Q: What does r2SCAN+rVV10 give for tetragonal NbNi₄ intermetallic in I4/m, tetragonal?
A: The formation energy from the elements is -0.17 eV atom⁻¹.